At the r2SCAN level, the (100) B2 TcTi surface shows a surface energy of 2.77 J/m2.